* KNaNiF₄ (I4mm, No. 107), +1% uniaxial strain along [110]: GGA-PBEsol lattice parameter a 3.971 Å, lattice parameter c 12.33 Å, mass per unit volume 3.363 g cm⁻³, average nearest-neighbor distance ⟨dNN⟩ 2.105 Å, shortest Na–neighbor distance in the first coordination shell 2.390 Å, d_max from Na to its first coordination shell 2.836 Å
* Sc₃In₂N₅ (C2/m, No. 12), -0.5% uniaxial strain along [001]: GGA-PBEsol lattice parameter a 10.65 Å, unit-cell edge length b 3.225 Å, lattice parameter c 7.794 Å, mass per unit volume 6.153 g cm⁻³, average nearest-neighbor distance ⟨dNN⟩ 2.232 Å, shortest Sc–neighbor distance in the first coordination shell 2.199 Å